{"compound": "Ni₂MoO₄", "space_group": "Cmmm", "method": "r2SCAN+U", "theoretical density [g/cc]": 5.96}
{"compound": "Ac₂O₃", "space_group": "P-3m1", "method": "DFT (PBE)", "theoretical density [g/cc]": 8.97, "energy of cohesion [eV per atom]": 6.64, "expt.": "density = 9.19 g/cm³ (hexagonal, 293 K)"}
{"compound": "LiH₂PO₄", "space_group": "Pna2₁", "method": "r2SCAN+rVV10", "theoretical density [g/cc]": 2.20, "energy above the convex hull of competing phases [meV per atom]": 17, "energy of cohesion [eV per atom]": 4.62, "expt.": "density = 2.03 g/cm³"}
{"compound": "RbAc₂AgPo₄", "space_group": "Cmcm", "method": "r2SCAN+rVV10", "theoretical density [g/cc]": 7.55, "energy above the convex hull of competing phases [meV per atom]": 45, "energy of cohesion [eV per atom]": 3.92}
{"compound": "NiBe₂", "space_group": "I4/mmm", "method": "DFT (r2SCAN)", "theoretical density [g/cc]": 5.01, "energy above the convex hull of competing phases [meV per atom]": 33, "energy of cohesion [eV per atom]": 4.40, "electronic density of states at the Fermi level N(E_F) [per eV per atom]": 0.29}
{"compound": "NaGeCl₃", "space_group": "P2₁2₁2₁", "method": "r2SCAN+rVV10", "theoretical density [g/cc]": 2.68, "energy of cohesion [eV per atom]": 3.26}
{"compound": "Ba₂FeZrO₆", "space_group": "Fm-3m", "method": "r2SCAN+U", "theoretical density [g/cc]": 6.34, "energy above the convex hull of competing phases [meV per atom]": 47, "electronic density of states at the Fermi level N(E_F) [per eV per atom]": 0.14}
{"compound": "HgPtS₂", "space_group": "C2/m", "method": "r2SCAN+rVV10", "theoretical density [g/cc]": 8.93, "energy of cohesion [eV per atom]": 3.59}
{"compound": "Rb2Au3", "space_group": "Immm", "method": "DFT (PBE)", "theoretical density [g/cc]": 8.30, "energy above the convex hull of competing phases [meV per atom]": -30, "energy of cohesion [eV per atom]": 2.44, "electronic density of states at the Fermi level N(E_F) [per eV per atom]": 0.21}
{"compound": "RhOsS₃", "space_group": "R32", "method": "DFT (r2SCAN)", "theoretical density [g/cc]": 7.91, "energy above the convex hull of competing phases [meV per atom]": 112, "energy of cohesion [eV per atom]": 4.91}
{"compound": "arsenopyrite-type RuSbTe", "method": "DFT (r2SCAN)", "theoretical density [g/cc]": 8.69, "energy of cohesion [eV per atom]": 4.06, "expt.": "density = 8.87 g/cm³ (arsenopyrite type, 298 K, X-ray density)"}
{"compound": "Mn₅O₈", "space_group": "Imm2", "method": "r2SCAN+U", "theoretical density [g/cc]": 4.55, "expt.": "Mn5O8 (phase not stated): density = 4.85 g/cm³ (293 K)"}
{"compound": "Cs2Co3Se4", "space_group": "Ibam", "method": "r2SCAN+rVV10", "theoretical density [g/cc]": 5.20, "energy above the convex hull of competing phases [meV per atom]": -46, "energy of cohesion [eV per atom]": 3.78}
{"compound": "K2NaNiF6", "space_group": "I4/mmm", "method": "r2SCAN+U", "theoretical density [g/cc]": 3.35, "energy above the convex hull of competing phases [meV per atom]": -25}
{"compound": "Li₂PtO₃", "space_group": "C2/m", "method": "DFT (PBE)", "theoretical density [g/cc]": 7.40, "energy above the convex hull of competing phases [meV per atom]": -131, "energy of cohesion [eV per atom]": 4.36}
{"compound": "CsSn2Cl5", "space_group": "I4/mcm", "method": "r2SCAN+rVV10", "theoretical density [g/cc]": 3.79, "energy above the convex hull of competing phases [meV per atom]": -12, "energy of cohesion [eV per atom]": 3.33}